Simulation summary

sapphire (aluminum(III) oxide), Mg_Al–Mg_Al, charge -1, spin 1/2, about C1 symmetry, nucleus: Al with 6 O at 1.83 to 2.01 Å, 1.83 Å from the atom with the most spin by DFT-HSE06 (remark: the isotropic part lacks core polarization) -> principal ²⁷Al hyperfine value (smallest in size) -22.6 MHz, principal ²⁷Al hyperfine value (middle in size) -25.6 MHz, principal ²⁷Al hyperfine value (largest in size) -26.4 MHz
the reaction CH3CH2I* → CH3CHI* + H* on Mo(110) precovered with 2.3 acac per nm², 1.75 nm² cell, acac: acetylacetonate by harmonic transition-state theory on RPBE//rev-vdW-DF2 (remark: the layer has a lower arrangement that the search missed; any barrier to entering the layer is left out) -> log10 of the reaction probability per collision from the gas (300 °C, if the layer doesn't block it) -18.8
SiH₃SiHSiH₃ on Si-terminated C54 TiSi₂(111) with preadsorbed C₆H₆ (1.7 nm⁻²), A = 1.82 nm² by RPBE//rev-vdW-DF2 (remark: the same calculation in rev-vdW-DF2 missed its lab check on clean surfaces; an adsorbate has partly split; the clean surface's cell may differ in width) -> change in adsorption energy from the clean surface (positive if weaker) 0.19 eV
Si₀.₅Ge₀.₅(001)/SiO₂ interface with Si₀.₅Ge₀.₅ pseudomorphically strained to Si, Si dangling bond (backed by two Si and one Ge, a centre of the Pb family) with added Cl near the interface, Si₀.₅Ge₀.₅ side of interface 1, d = 0.9 Å by DFT-r2SCAN (remark: one site in one model; the site was built around H, so may be tight; a lower structure may be missing; not checked against measurements) -> passivation reaction energy (negative if exothermic) exchanging atoms with Cl2 molecules (Fermi level at mid-gap of Si0.5Ge0.5) -2.54 eV, passivation reaction energy (negative if exothermic) from HCl, releasing 1/2 H2 (Fermi level at mid-gap of Si0.5Ge0.5) -1.58 eV
cubic Rh (elemental rhodium) (space group Fm-3m, cubic), pair of substitutional manganese atoms on the Rh sublattice, separated by 4.65 Å in a supercell with 108 lattice sites, nominal site-to-site distance 4.66 Å, 2 host atoms adjacent to both, local moments oppositely aligned by RPBE on rescaled r2SCAN geometries (remark: the same calculation in r2SCAN missed its lab check on indium's pairs in Cu and Ag) -> binding energy (positive if they attract) -0.002 eV
wurtzite AlN (space group P63mc), Fe on Al's site, charge +1, 4 unpaired electrons by PBEsol (partly with r2SCAN force constants) + T-matrix (remark: not checked against measurements; the defect's scattering is probably a little low; a charged defect's resonance can depend on the cell's size; leaves out scattering by the defect's spin or reorientation; the force constants are rough; sensitive to a small gap between the defect's levels) -> lowest resonant phonon-scattering frequency (sharp or broad, from the scattering phase shifts) 5.5 THz
pre-reaction complex of the gas-phase ligand exchange WO(C₂H₅)F₃ + Zn(C₂H₅)₂ → WO(C₂H₅)₂F₂ + Zn(C₂H₅)F, S = 0 by ωB97M-V//ωB97X-D3(BJ) (remark: not checked against measurements) -> enthalpy at 298 K relative to the separated reactants -22.2 kJ/mol
post-reaction complex of the ligand exchange MoF₅ + TiCl₄ → MoClF₄ + TiCl₃F in the gas phase, total electron spin 1/2 by ωB97X-D3(BJ) -> entropy at 298 K and 1 bar relative to the separated reactants -170.6 J/(mol K), total Hirshfeld charge on the first reactant's atoms -0.03 e, net spin population on the first reactant's atoms 0.97
amorphous Ga-Zn oxide (Ga:Zn = 1:5), O atom (bonded to 1 Ga and 3 Zn; 3.90 Å from the defect) at interstitial H (charge -1; as a hydroxyl; nearest metals Zn at 2.5 Å, Zn at 2.5 Å, Zn at 2.6 Å, Zn at 2.6 Å and Zn at 2.9 Å) by DFT-r2SCAN (remark: such values missed their lab check; a learned potential made the glass; it may ionize in a larger cell; metals trap two of the electrons, and in HSE06 such forms are almost never as stable as charge +1; includes a lasting rearrangement of the glass) -> quadrupole coupling C_Q of ¹⁷O -2.70 MHz, field-gradient asymmetry η 0.79
α-cristobalite SiO₂(101) with 4.9 F atoms per nm², ligand transfer F* + CCl4 → Cl* + CFCl3, which hands Cl to a top Si atom (originally bonded to 3 O and 1 F), cell area 1.63 nm² by r2SCAN+rVV10 (remark: this method missed its lab check on barriers; the saddle may be that of another motion) -> activation barrier (from the adsorbed state) 2.28 eV, transition-state energy (relative to the separated reactants) 1.91 eV, reverse barrier (from the adsorbed products) 1.99 eV, overall barrier (largest rise from any state to a later one, desorption included) 2.28 eV
4H-carborundum (space group P6₃mc, hexagonal), Ti_Si–Cᵢ, 4H polytype, charge -1, spin 1/2, on the quasi-cubic site of Si, about Cs symmetry, nucleus: Ti with 5 C at 1.91 to 2.09 Å, part of the defect, 1.91 Å from the atom with the most spin by DFT-HSE06 (remark: transition-metal guests' couplings missed their lab check; much of the isotropic part may be the PAW potential's error; the orbital term is left out, and may be large) -> isotropic ⁴⁷Ti hyperfine coupling a 7.01 MHz
the reaction CH2C(O)CHC(CH)O* → CHC(O)CHC(CH)O* + H* on Ir(100) by optB88-vdW//rev-vdW-DF2 (remark: the same calculation in rev-vdW-DF2 missed its lab check) -> activation barrier from the adsorbed reactant 0.66 eV